crystal	space group	system	expt.	method	remark	result
HgSc2S4	P-42m	-	-	r²SCAN	-	enthalpy of formation -1.42 eV atom⁻¹
MoSi2-type Au$_{2}$Al	-	-	-	PBE+D3(BJ)	without LO-TO splitting	highest Γ-point phonon frequency 207 cm^-1
trigonal In$_{4}$TeSe$_{2}$S	P3m1	-	-	PET-MAD-S 1.6+D3(BJ) (machine-learned potential)	-	stiffness matrix element C44 10.80 GPa
rhombohedral SnSi$_{6}$C$_{7}$	R3m	ε$_{biax}$ = +1% in the (0001) plane	-	LAK	-	computed E$_{g}$^dir 3.183 eV
rhombohedral BiScO$_{3}$	R3m	at 5 gigapascals	-	PBEsol	-	enthalpy difference with respect to the R3c structure 64.74 meV per atom
hexagonal SrLa$_{3}$As$_{3}$S	P-6m2	-	-	PBEsol	-	lowest zone-center optical phonon frequency (negative if imaginary) 25.06 cm^-1
rocksalt PbTe	Fm-3m	-	smallest direct gap 0.32 eV (rocksalt, 300 K, direct)	GW (G0W0@PBE)	-	computed E$_{g}$^dir 0.949 eV
GaTe	R3m	-	GaTe (C2/m): formation enthalpy -78 kJ/mol (298 K, calorimetry)	rev-vdW-DF2	-	enthalpy of formation -0.32 eV atom⁻¹